Relaxed structures from a DFT study of a Si vacancy near the interface of HfO2/SiO2 on Si0.75Ge0.25(001) strained to Si

They can include metastable forms and reference structures, such as a clean host or a free molecule. Learned potentials proposed many of the starting structures, and made any amorphous part.

A periodic cell (Ge44H8Hf66O260Si199, charge -2), relaxed in HSE06:
577
Lattice="10.8885 10.8885 0 -10.8885 10.8885 0 1.0626 -0.3853 38.1647" pbc="T T T"
O -8.072 13.65 0.043
O -2.524 8.117 0.124
O 2.865 13.647 0.079
O -2.561 19.001 0.143
Si -1.421 9.303 0.238
Si -1.401 20.139 0.234
Si 1.586 1.735 0.33
Si 1.983 7.045 0.334
Si -6.844 9.355 0.262
Si 4.07 9.362 0.315
Si 1.61 12.642 0.347
Si -6.838 14.701 0.253
Si 4.056 14.754 0.252
Si 1.999 17.92 0.307
Si -3.67 17.853 0.432
Si -1.755 3.589 0.537
Si -3.709 7.069 0.469
Si -3.35 12.725 0.481
Si 7.503 12.695 0.531
Si -1.714 14.484 0.483
Si 0.235 8.155 1.534
Ge -8.066 10.93 1.513
Si 0.261 19.013 1.53
Ge 2.834 10.938 1.56
Si -5.216 13.575 1.629
Si 5.68 13.668 1.645
Si 3.059 5.463 1.655
Ge 5.593 8.154 1.659
Ge -5.277 8.361 1.738
Si 8.51 10.924 1.654
Si -2.412 10.967 1.662
Si 3.098 16.411 1.668
Ge 0.071 2.752 1.782
Ge -2.609 5.423 1.757
Ge 0.084 13.663 1.775
Ge -2.587 16.25 1.765
Si -6.384 11.928 2.927
Ge 1.607 4.133 3.046
Si -1.145 6.866 2.991
Si -9.344 9.513 2.978
Si 1.526 9.52 2.992
Ge 7.02 9.595 2.989
Si 4.3 12.255 2.951
Ge 1.574 15.113 3.01
Si -1.068 17.65 2.968
Si 4.341 6.755 3.122
Si -6.539 6.877 3.122
Si -3.965 14.906 3.14
Si -1.119 1.281 3.184
Si -3.983 4.114 3.16
Ge -4.155 10.126 3.151
Si -1.112 12.192 3.166
Ge -2.633 8.339 4.324
Ge -7.807 13.433 4.312
Si -2.545 2.715 4.423
Si 0.181 5.504 4.419
Si 2.92 8.172 4.368
Si -7.922 8.274 4.432
Si 5.613 10.918 4.384
Ge 2.941 13.623 4.366
Ge -2.477 19.018 4.353
Si -5.241 5.517 4.522
Si -10.62 10.827 4.47
Si 0.252 10.84 4.475
Si -2.58 13.51 4.462
Si -5.232 16.291 4.515
Si 0.203 16.383 4.458
Ge -4.053 11.885 5.538
Si 1.583 6.807 5.74
Si -6.486 9.751 5.673
Si 6.976 12.252 5.748
Si 1.584 17.761 5.73
Si -1.163 4.099 5.776
Si -3.869 6.899 5.825
Si -1.146 9.506 5.781
Si 4.288 9.524 5.765
Si -9.266 12.214 5.801
Si 1.592 12.246 5.8
Si -6.575 14.863 5.78
Si -1.174 14.938 5.753
Si 4.264 15.012 5.776
Si -3.846 17.672 5.809
Si -1.139 20.387 5.767
Si -5.236 13.431 7.041
Si 0.223 2.716 7.124
Ge 2.933 5.399 7.114
Si -2.497 5.497 7.145
Ge 0.196 8.114 7.146
Si 5.663 8.16 7.149
Si -5.292 8.266 7.124
Ge 8.358 10.874 7.121
Ge 5.612 13.612 7.133
Si -7.919 10.86 7.165
Ge -2.514 10.883 7.151
Si 2.968 10.914 7.158
Si 0.208 13.61 7.153
Si -2.491 16.302 7.16
Ge 2.904 16.382 7.154
Ge 0.181 19.011 7.17
Ge -3.93 14.881 8.443
Si -1.143 1.356 8.497
Ge -3.891 4.13 8.525
Si 1.546 4.077 8.529
Si -6.558 6.836 8.517
Si 4.322 6.765 8.505
Si -3.873 9.512 8.545
Ge 1.571 9.543 8.525
Si 7.009 9.512 8.541
Ge -9.337 9.553 8.55
Si -6.585 12.238 8.534
Si -1.134 12.237 8.523
Si 1.545 14.987 8.529
Si -1.162 6.786 8.584
Si 4.297 12.249 8.569
Si -1.178 17.649 8.577
Si 2.959 2.76 9.869
Si 0.211 5.426 9.927
Si 5.637 5.394 9.883
Si -5.27 5.468 9.928
Ge 2.973 8.136 9.921
Ge -7.932 8.155 9.945
Si -2.533 8.165 9.93
Si 8.357 8.155 9.923
Si -5.195 10.899 9.907
Si 0.158 10.869 9.903
Si 5.693 10.897 9.914
Si 11.017 10.872 9.905
Ge -2.534 13.56 9.926
Ge 8.362 13.578 9.919
Si 2.945 13.669 9.884
Si 0.205 16.317 9.938
Si 1.554 1.372 11.104
Si 1.562 12.26 11.116
Si 6.975 6.779 11.232
Si -1.181 4.094 11.263
Si 4.305 4.085 11.328
Si -3.904 6.809 11.268
Si 1.565 6.784 11.306
Si -6.513 9.544 11.263
Si -1.194 9.523 11.334
Si 4.377 9.529 11.257
Si 9.68 9.525 11.337
Si -1.194 14.979 11.259
Si 4.308 14.988 11.338
Si 1.559 17.676 11.317
Si -3.889 12.205 11.379
Si 7.005 12.216 11.373
Ge 0.176 2.636 12.522
Ge -7.933 10.972 12.487
Ge 2.966 10.966 12.488
Ge 0.166 13.522 12.521
Ge -2.558 5.455 12.67
Si 2.981 5.511 12.682
Ge 5.686 8.15 12.712
Ge -5.205 8.173 12.729
Si 0.206 8.158 12.66
Si -5.231 13.598 12.741
Si 5.659 13.602 12.741
Ge -2.563 16.343 12.665
Si 2.974 16.403 12.692
Si 0.199 19.051 12.664
Si -2.551 10.843 12.785
Si 8.33 10.844 12.784
Ge 1.564 4.056 13.865
Si -9.249 9.574 13.857
Si 1.642 9.571 13.855
Ge 1.559 14.938 13.865
Si -1.121 12.185 14.048
Si 9.767 12.186 14.044
Si -1.151 6.829 14.055
Si -6.607 12.203 14.053
Si 4.291 12.199 14.054
Si -3.911 14.973 14.134
Si 6.982 14.973 14.136
Si -1.157 17.717 14.052
Si 4.234 6.893 14.166
Si 4.235 17.786 14.172
Ge -3.855 9.5 14.331
Ge 7.029 9.489 14.318
Si 2.635 2.481 15.214
Si 0.017 5.189 15.205
Si 2.637 13.365 15.211
Si 0.012 16.075 15.201
Si 0.547 0.161 15.278
Si -2.183 2.951 15.295
Si -7.633 8.756 15.331
Si 3.256 8.753 15.329
Si 0.55 11.047 15.277
Si -2.187 13.838 15.296
Si -5.041 5.741 15.43
Si 5.845 5.74 15.43
Si -5.836 10.403 15.37
Si 5.055 10.394 15.367
Si -2.638 7.81 15.612
Si 8.249 7.806 15.611
O 1.559 1.363 15.729
O 1.569 12.242 15.729
O -1.081 4.081 15.778
O -1.087 14.971 15.779
O -3.819 6.723 15.889
O 7.066 6.723 15.891
H 0.771 5.792 16.325
H 0.767 16.684 16.318
O 3.058 3.271 16.573
O -2.726 13.079 16.646
O 8.164 13.081 16.646
O 3.058 14.16 16.568
O 0.308 10.232 16.691
O 0.305 21.126 16.693
O 2.485 8.642 16.814
H -5.6 10.827 16.782
H 5.306 10.809 16.778
O 2.482 19.533 16.815
O 5.129 5.378 16.856
O 5.136 16.261 16.857
O -1.989 8.053 17.115
O -1.99 18.941 17.113
Si 1.283 9.353 17.657
Si 1.281 20.245 17.658
Si 2.59 3.367 18.109
Si -3.024 13.594 18.144
Si 7.867 13.591 18.145
Si 2.59 14.254 18.105
O -4.413 14.418 18.073
O 6.476 14.412 18.084
O 1.073 3.973 18.237
O -0.845 5.905 18.176
O 1.073 14.86 18.235
O -0.842 16.796 18.175
Si 5.315 4.635 18.263
Si -1.093 7.494 18.348
Si 5.316 15.52 18.265
Si -1.094 18.384 18.347
O 0.337 8.244 18.364
O 0.335 19.137 18.366
O -1.66 3.461 18.637
O -1.662 14.352 18.635
O 2.664 12.785 18.748
O 3.827 4.204 18.776
Si -0.384 4.478 18.8
O -8.93 10.257 18.826
O 1.957 10.253 18.828
O -8.223 12.789 18.758
O 3.827 15.088 18.774
Si -0.383 15.367 18.798
O -3.408 12.376 19.114
O 7.489 12.366 19.108
O -4.955 5.56 19.446
O 5.935 5.56 19.445
Si -8.839 11.631 19.674
Si 2.051 11.631 19.671
O -1.861 7.746 19.789
O -1.862 18.635 19.788
O 0.543 1.242 20.047
O 0.547 12.135 20.048
O -4.233 10.073 20.137
O 6.654 10.072 20.138
O -0.177 4.701 20.379
Si -3.365 11.433 20.407
Si 7.523 11.431 20.407
O -0.177 15.589 20.377
O -1.777 11.132 20.63
O 9.109 11.128 20.639
Si -4.52 5.182 20.959
O -7.983 11.457 21.03
O 2.909 11.459 21.026
Si -4.521 16.07 20.958
Si -0.509 1.018 21.223
Si -0.508 11.908 21.221
O -3.08 4.531 21.252
O -3.08 15.419 21.252
Si -1.696 7.979 21.383
Si -1.697 18.868 21.383
Hf -4.901 8.79 21.453
Hf 5.987 8.789 21.453
O -5.626 15.05 21.599
O 5.263 15.05 21.599
O -4.528 6.653 21.663
O 6.36 6.652 21.662
O 3.233 5.762 21.836
O -0.545 8.94 21.793
O -3.838 12.101 21.791
O 7.045 12.104 21.788
O 3.233 16.651 21.835
O -0.545 19.828 21.794
Hf -1.186 4.455 21.984
O -6.745 8.229 22.043
O 4.142 8.229 22.044
Hf -1.186 15.344 21.982
O -0.864 2.404 22.064
O -0.864 13.292 22.063
O -1.58 6.566 22.23
O -3.048 8.546 22.196
O 7.84 8.546 22.195
O -1.581 17.454 22.229
O 2.838 3.149 22.335
O 1.547 7.707 22.32
O 2.838 14.038 22.334
O 1.548 18.596 22.319
Si 3.872 4.371 22.357
Si 3.872 15.26 22.357
O 0.154 0.276 22.504
Si 3.007 7.191 22.538
O 0.153 11.164 22.502
Si 3.007 18.081 22.537
O -5.476 10.25 22.739
O 5.412 10.25 22.739
Hf -7.769 11.925 22.934
Hf 3.12 11.925 22.931
O 0.375 4.801 23.315
Hf 0.69 9.236 23.3
O 0.375 15.689 23.313
Hf 0.691 20.125 23.3
O 2.589 9.959 23.449
Hf -3.322 6.628 23.483
O -8.299 9.959 23.451
Hf -3.323 17.517 23.482
Hf -4.321 11.736 23.682
Hf 6.567 11.737 23.68
O -6.012 12.819 23.732
O 4.876 12.819 23.732
O 1.575 1.822 23.888
O 1.575 12.71 23.885
O 3.828 4.601 24.012
O -4.431 5.006 23.99
O 3.828 15.491 24.012
O -4.432 15.896 23.989
Hf -0.462 1.544 24.117
O -2.047 4.863 24.112
Hf -0.462 12.432 24.116
O -2.047 15.752 24.11
O 3.34 7.212 24.209
O -5.018 7.605 24.209
O 5.87 7.606 24.207
O -2.494 12.869 24.164
O 8.395 12.87 24.164
O 3.34 18.102 24.209
Hf 1.831 3.831 24.343
Hf -6.451 9.194 24.291
Hf 4.437 9.194 24.29
Hf 1.831 14.719 24.341
O 0.562 7.829 24.829
O 0.561 18.718 24.828
Hf -0.477 6.033 24.893
O -2.176 7.437 24.944
O -0.259 10.611 24.9
O 10.63 10.614 24.902
Hf -0.478 16.921 24.891
O -2.175 18.326 24.941
O -4.68 10.156 25.058
O 6.21 10.157 25.057
Hf 5.03 5.917 25.155
O -7.188 11.22 25.235
O 3.702 11.218 25.234
Hf -3.403 14.495 25.177
Hf 7.486 14.495 25.18
Hf 5.031 16.805 25.154
O 0.105 3.062 25.426
O 0.106 13.95 25.424
O 1.363 5.484 25.619
O 1.363 16.374 25.616
O -4.327 12.567 25.685
O 6.562 12.567 25.685
Hf -6.364 13.074 25.869
Hf 4.525 13.073 25.868
O 2.703 3.007 26.057
O 2.704 13.894 26.054
O -5.316 14.895 26.093
O 5.572 14.895 26.095
Hf 2.146 7.314 26.179
O -7.191 8.774 26.19
O 3.699 8.773 26.189
Hf 2.145 18.205 26.176
O -4.203 6.269 26.494
O 6.685 6.271 26.492
O 3.743 6.024 26.673
O -2.291 9.766 26.684
O 8.598 9.769 26.683
O 3.742 16.914 26.669
O -1.111 6 26.769
O -1.112 16.888 26.767
Hf -2.597 7.579 26.946
Hf 8.292 7.581 26.944
Hf -4.074 10.646 26.92
Hf 6.814 10.647 26.919
O 1.449 0.772 27.024
O 1.274 9.119 27.038
Hf -0.37 10.424 26.957
Hf 10.517 10.428 26.959
O 1.449 11.658 27.018
O 1.273 20.011 27.039
O -2.914 3.754 27.074
Hf -7.878 10.469 27.08
Hf 3.011 10.467 27.078
O -2.913 14.646 27.07
O -0.969 1.456 27.212
O -0.968 12.341 27.208
Hf 0.928 2.709 27.332
Hf 0.93 13.596 27.329
O -6.204 11.787 27.509
O 4.686 11.785 27.509
O -4.398 8.829 27.73
O 6.493 8.828 27.727
Hf -4.385 4.92 28.064
Hf -4.386 15.809 28.061
O 1.937 6.901 28.232
O -0.922 7.936 28.183
O 1.937 17.793 28.229
O -0.922 18.825 28.18
O -3.638 12.033 28.343
O 7.253 12.033 28.344
O -0.512 3.918 28.364
O -0.51 14.804 28.358
O 2.233 3.783 28.486
Hf -2.025 13.388 28.543
O 2.235 14.675 28.478
Hf 8.865 13.39 28.552
O -5.988 14.576 28.631
O 4.903 14.572 28.635
Hf 3.372 5.465 28.663
O -2.872 6.177 28.706
Hf 3.371 16.358 28.656
O -2.873 17.069 28.705
Hf -0.94 5.86 28.917
Hf -0.94 16.747 28.913
O -5.681 6.402 29.007
O 5.21 6.4 29.01
O -8.122 9.721 29.044
O 2.767 9.719 29.04
O -0.273 10.327 29.032
O 10.611 10.328 29.034
Hf 0.825 8.508 29.146
Hf 0.822 19.399 29.145
Hf -5.304 12.774 29.371
Hf 5.591 12.773 29.373
O 0.905 1.872 29.518
O 0.92 12.757 29.511
Hf -5.138 8.339 29.561
Hf 5.759 8.338 29.56
O -3.597 14.359 29.569
O 7.294 14.361 29.576
O -5.491 10.498 29.819
O 5.401 10.492 29.817
O -7.173 12.406 30.052
O 3.724 12.4 30.055
O 0.17 6.936 30.272
O 0.17 17.823 30.268
Hf 2.337 2.973 30.375
O -1.62 12.765 30.423
O 9.259 12.762 30.434
Hf 2.351 13.862 30.365
O 2.88 5.103 30.54
O -3.528 8.202 30.537
O 7.37 8.222 30.542
O 2.889 15.993 30.534
Hf -7.285 10.377 30.697
Hf 3.606 10.37 30.692
Hf 0.001 11.375 30.745
Hf 10.88 11.374 30.75
O -1.354 4.655 30.919
O -1.352 15.544 30.903
O 0.894 9.359 31.048
O 0.884 20.245 31.049
O -6.484 8.495 31.068
O 4.407 8.488 31.06
O -5.05 13.397 31.402
O 5.847 13.393 31.408
Hf -2.968 14.136 31.565
Hf 7.919 14.14 31.577
O 1.934 0.848 31.75
O 1.044 3.688 31.835
O 1.94 11.736 31.758
O 1.055 14.576 31.814
Si -0.32 4.505 32.143
Si -3.185 8.402 32.102
Si 7.707 8.409 32.109
Si -0.313 15.384 32.121
O 3.495 3.387 32.228
O 3.503 14.276 32.221
O -3.824 15.817 32.244
O -3.825 4.93 32.265
O -1.723 7.844 32.347
Hf 0.265 7.875 32.326
Hf 0.266 18.755 32.321
O 2.392 7.217 32.426
O -1.018 10.984 32.426
O 9.872 10.988 32.442
O 2.39 18.103 32.421
O -1.723 18.731 32.353
O -3.427 9.95 32.463
O 7.465 9.952 32.492
Hf 2.506 5.19 32.634
Hf 2.511 16.077 32.624
Si -6.071 13.488 32.677
Si 4.823 13.49 32.681
O 0.347 5.821 32.778
O -3.086 12.586 32.766
O 7.81 12.595 32.788
O 0.347 16.699 32.768
O -4.387 7.594 32.925
O 6.501 7.591 32.92
O -7.702 9.842 32.869
O 3.204 9.841 32.859
O -6.651 11.999 33.008
O 4.246 12.003 33.021
O 4.725 5.955 33.107
Hf -6.851 7.956 33.149
Hf 4.046 7.953 33.143
Si -2.487 11.132 33.078
Si 8.406 11.139 33.1
O 4.722 16.848 33.108
Si -8.165 11.37 33.151
Si 2.736 11.365 33.152
O -1.128 14.472 33.218
O -1.143 3.62 33.255
Si -4.519 5.947 33.276
Si 6.373 5.941 33.261
O -5.466 14.189 34.012
O 5.423 14.197 34.016
O 0.271 8.727 34.105
O 0.281 19.602 34.104
O 1.887 0.815 34.446
O 1.915 11.675 34.462
O 2.433 5.214 34.584
O 2.43 16.076 34.573
O -3.727 5.857 34.693
O -2.635 10.95 34.692
O 8.258 10.961 34.718
O -3.712 16.73 34.669
Si -0.93 3.457 34.924
Si -0.915 14.313 34.889
O 3.407 7.611 34.985
O 3.395 18.475 34.983
O 0.604 2.914 35.23
O 0.611 13.762 35.219
O -1.647 7.474 35.409
O -2.113 13.383 35.387
O 8.778 13.389 35.422
O -1.268 15.792 35.414
O -1.641 18.345 35.4
O 3.474 2.53 35.464
O -1.31 4.919 35.482
O 3.48 13.422 35.476
Si -5.786 13.663 35.548
Si -0.147 19.014 35.542
Si 1.935 1.973 35.597
Si 2.424 6.455 35.622
Si -0.155 8.15 35.55
O -4.703 12.431 35.645
Si 1.95 12.842 35.603
Si 5.105 13.676 35.552
Si -2.41 16.94 35.636
Si 2.421 17.311 35.617
Si -2.441 6.088 35.679
Si -3.09 12.118 35.715
Si 7.798 12.128 35.739
O 6.186 12.445 35.661
O 0.917 6.986 35.866
O 0.914 17.843 35.859
O -0.082 9.219 36.791
O -5.442 14.638 36.799
O 5.446 14.664 36.797
O -0.074 20.07 36.793
O 1.836 1.265 37.036
O 2.813 5.875 37.083
O 1.875 12.143 37.051
O 2.8 16.719 37.076
O -3.017 16.862 37.129
O -3.078 6.069 37.165
H -5.135 9.532 37.208
O -2.745 11.669 37.205
O 8.111 11.678 37.24
H 5.78 9.533 37.26
H -0.146 14.577 37.344
H -0.212 3.611 37.366
O -6.855 7.839 37.933
O 4.015 7.881 38.009
